First-principles data

| Formula | Space group | System | Method | Remark | Residual resistivity of one spin channel alone (spin parallel to the starting moments) [μΩ cm] | Residual resistivity of one spin channel alone (spin antiparallel to the starting moments) [μΩ cm] |
|---|---|---|---|---|---|---|
| orthorhombic Co2Si | Pnma | chemical (antisite) disorder, S = 0.51 on a scale from 0 (random) to 1 (ordered), ferromagnetic start, no lattice vibrations, directional average | PBEsol + Kubo-Greenwood | not checked against measurements; may be somewhat high, as the method gives the perfect crystal a resistivity too; unreliable and perhaps mostly an artifact, as the method gives even the perfect crystal a sizable resistivity; the host has few or slow carriers, so it may be off severalfold; any ferromagnetism of this host is weak, and may not be real; a cell changed shape, which a film might not allow | 230 | 310 |
| VSi2 | P6222 | randomly placed Si vacancies, 5.8 per 100 lattice sites, or 9% of the Si sites, begun with parallel moments, atoms at rest, averaged over directions | r2SCAN + Kubo-Greenwood on PBEsol geometries | the host has few or slow carriers, so it may be off severalfold; some moments ended antiparallel, which may not be the lowest order; this functional tends to overestimate metals' moments | 360 | 350 |
| cubic Ni3Al | Pm-3m | randomly located nickel vacancy defects (V_Ni), orientational average without atomic motion, starting from ferromagnetic order, defects on 16% of nickel positions or 12.0 out of 100 sites in the crystal | r2SCAN + Kubo-Greenwood on PBEsol geometries | over 15% unsure, as the sampled cells differ; spin-orbit coupling, which is left out, would probably raise it; any ferromagnetism of this host is weak, and may not be real; a cell changed shape, which a film might not allow; this functional tends to overestimate metals' moments | 100 | 190 |